We ran DFT-PBEsol on a neutral Ne interstitial in Mg6In2N (P4/mmm) (36-atom cell, from the pure elements) and found that its E_form is 2.59 eV.

We ran r²SCAN+SOC on neutral antisite Y on the Au sublattice (8-fold site) in Au4RhY5 (P4/mmm) (supercell size: 40 atoms, reference: pure elements) (remark: doubtful: it includes the strain energy of another functional's geometry) and found that its E_form is 3.08 eV.

When a neutral Al-on-Ti antisite in Ti2MnPt2PdAl2 (P-4m2) (32-atom cell, from the pure elements) is calculated with DFT-HSE06 (remark: doubtful: it includes the strain energy of another functional's geometry), the E_form is 0.19 eV.

We ran PET-MAD-S 1.6 (machine-learned potential) on a neutral S vacancy (site 1 of 2) in Cd5S4Se (R-3m) (30-atom cell, from the pure elements) and found that its E_form is 2.50 eV.

When a neutral Ta monovacancy in CPdTa2 (R-3m) (supercell size: 28 atoms, reference: pure elements) is calculated with r²SCAN+SOC (remark: doubtful: it includes the strain energy of another functional's geometry), the E_form is 3.04 eV.

When a neutral Si monovacancy (site 1 of 2) in Ge11Si2Sn (Cm) (supercell size: 42 atoms, reference: pure elements) is calculated with DFT-PBEsol (remark: doubtful), the E_form is 2.15 eV.

When a neutral Ru monovacancy in LiO9Ru2Sr3 (P-3) (supercell size: 45 atoms, reference: pure elements) is calculated with DFT-r2SCAN, the E_form is 8.22 eV.

When a neutral Mg monovacancy in Mg4NiRh (I422) (supercell size: 24 atoms, reference: pure elements) is calculated with DFT-r2SCAN, the E_form is 2.04 eV.

When a neutral H monovacancy in ferroelectric H2O4PRb (Fdd2) (supercell size: 32 atoms, reference: pure elements) is calculated with SCAN (remark: doubtful: it includes the strain energy of another functional's geometry), the E_form is 3.07 eV.

We ran DFT-r2SCAN on a neutral W monovacancy (site 1 of 2) in N4NbTiW2 (Pmm2) (supercell size: 32 atoms, reference: pure elements) and found that its E_form is -0.28 eV.

We ran DFT-HSE06 on the neutral Li interstitial in Al2As6Ga3In (P1) (supercell size: 36 atoms, reference: pure elements) (remark: doubtful: it includes the strain energy of another functional's geometry) and found that its E_form is 0.67 eV.

We ran DFT-HSE06 on a neutral Mo monovacancy (next to 12 Al) in Al9Mo2Pt (R3) (supercell size: 48 atoms, reference: pure elements) (remark: doubtful: it includes the strain energy of another functional's geometry) and found that its E_form is 3.68 eV.

We ran DFT-HSE06 on a neutral Y monovacancy (next to 3 Hf, 12 Ni and 1 Y) in HfNi8Y3 (R3m) (supercell size: 36 atoms, reference: pure elements) (remark: doubtful: it includes the strain energy of another functional's geometry) and found that its E_form is -0.65 eV.

When a neutral Se vacancy (site 3 of 4) in Ta3ReSe8 (Imm2) (24-atom cell, from the pure elements) is calculated with r²SCAN+rVV10, the E_form is 2.65 eV.

When the neutral O interstitial in AlPd6Ta (P4/mmm) (supercell size: 32 atoms, reference: pure elements) is calculated with MACE-MPA-0 (machine-learned potential), the E_form is -0.55 eV.

We ran optPBE-vdW on a neutral P self-interstitial in AsGa4PSb2 (Amm2) (supercell size: 32 atoms, reference: pure elements) (remark: doubtful: it includes the strain energy of another functional's geometry) and found that its E_form is 2.38 eV.

We ran mBEEF on a neutral Ta monovacancy (14-fold site) in a sheet of SeTa2 (54-atom host supercell, Se-rich regime) (remark: doubtful: it includes the strain energy of another functional's geometry) and found that its E_form is 2.56 eV.

We ran DFT-PBEsol on a neutral C vacancy (next to 4 Si) in Ge5Si9C2 (Pm) (32-atom cell, from the pure elements) (remark: doubtful) and found that its E_form is 0.64 eV.

When a neutral W vacancy in WVS3Se (Imm2) (24-atom cell, from the pure elements) is calculated with r²SCAN+D3(BJ), the E_form is 6.19 eV.

When the neutral H interstitial in PbSe5Sn4 (C2/m) (supercell size: 30 atoms, reference: pure elements) is calculated with r²SCAN+SOC (remark: doubtful: it includes the strain energy of another functional's geometry), the E_form is 1.26 eV.

When a neutral Ba monovacancy in BaGe2Sr (Pmc21) (supercell size: 32 atoms, reference: pure elements) is calculated with DFT-PBEsol, the E_form is 2.24 eV.

When a neutral Ti monovacancy in CuS4TiZr (Imma) (supercell size: 28 atoms, reference: pure elements) is calculated with WC (remark: doubtful: it includes the strain energy of another functional's geometry), the E_form is 4.29 eV.

We ran r²SCAN+D3(BJ)-ATM on a neutral As vacancy in Nb4AsP3 (Pc) (32-atom cell, from the pure elements) and found that its E_form is 4.01 eV.

When a neutral Mg monovacancy (12-fold site) in Ba2Mg17 (R-3m) (38-atom host supercell, Ba-rich regime) is calculated with PBEsol+D3(BJ) (remark: doubtful: it includes the strain energy of another functional's geometry), the E_form is 1.23 eV.

We ran DFT-PBEsol on a neutral Te self-interstitial in B2 BaTe (32-atom host supercell, Ba-rich regime) and found that its E_form is 4.30 eV.

We ran DFT (LDA) on a neutral Se vacancy (site 5 of 6) in Ga8TeSe6S (P3m1) (48-atom cell, from the pure elements) (remark: doubtful: it includes the strain energy of another functional's geometry) and found that its E_form is 2.94 eV.

We ran DFT (LDA) on neutral antisite Ni on the Si sublattice in NiSi2 (I4/mmm) (in-plane strain: -0.75% biaxial, plane: (001), cell size: 24 atoms, μ_Ni at the Ni-rich limit) (remark: doubtful: it includes the strain energy of another functional's geometry) and found that its E_form is -0.82 eV.

When the neutral N interstitial in La5Pb3S (P63/mcm) (supercell size: 36 atoms, reference: pure elements) is calculated with DFT-HSE06 (remark: doubtful: it includes the strain energy of another functional's geometry), the E_form is -0.87 eV.

We ran r²SCAN+rVV10 on a neutral N vacancy in CrZrCN (R3m) (28-atom cell, from the pure elements) (remark: not the ground state; doubtful: it includes the strain energy of another functional's geometry) and found that its E_form is 2.72 eV.

When a neutral Ge self-interstitial in Ge4LaRh2Y (C2/m) (supercell size: 32 atoms, reference: pure elements) is calculated with DFT-HSE06 (remark: doubtful: it includes the strain energy of another functional's geometry), the E_form is 0.72 eV.

We ran r²SCAN+SOC on neutral antisite Sn on the Au sublattice (6-fold site) in Au7GaSb2Sn2 (I4/mmm) (supercell size: 24 atoms, reference: pure elements) (remark: doubtful: it includes the strain energy of another functional's geometry) and found that its E_form is 0.60 eV.

When a neutral O monovacancy (site 5 of 5) in Ca2Cl2NiO10Te4 (P-1) (supercell size: 38 atoms, reference: pure elements) is calculated with DFT-r2SCAN, the E_form is 3.42 eV.